Compound & Symmetry & Case & Functional & Remark & Result & measured \\
\hline
YPdHgGe2 & I-4m2 & on the lattice of YPdZnGe2 & GGA-PBEsol & - & lowest optical phonon frequency at Γ (imaginary shown as negative) 67.06 1/cm & - \\
InGaO₃ & No. 161 & - & PBE0 & - & calculated direct band gap 4.205 eV & InGaO3 (β-Ga2O3 type, C2/m): band gap = 3.3 eV (approximate) \\
Mg₆NiPtPd₄ & No. 139 & +1.6% strain applied along the [001] axis & GGA-PBEsol & - & lowest optical phonon frequency at Γ (imaginary shown as negative) 81.53 1/cm & - \\
LiSrBi & No. 194 & - & SOGGA11 & - & directional harmonic mean hole mass ⟨1/m_h*⟩⁻¹ 0.203 m_0; Voigt–Reuss–Hill shear modulus 24.27 GPa; Hill-averaged Young's modulus 57.04 GPa; elastic constant C11 72.13 GPa; elastic constant C12 13.68 GPa & - \\
AgCu₂ & No. 139 & - & r2SCAN meta-GGA & - & electrical resistivity at 300 K 2.5 μΩ cm & - \\
Y3RuAl3Sn2 & P-62m & - & r2SCAN+rVV10 & doubtful: it includes the strain energy of another functional's geometry & formation energy from the elements -0.77 eV per atom & - \\
Ge2Te3 & P-31m & - & r2SCAN meta-GGA & doubtful: it includes the strain energy of another functional's geometry & formation energy from the elements -0.03 eV per atom & - \\
K₂SnHfTe₃Se & No. 6 & - & mBJ & - & calculated band gap E_g 0.56 eV & - \\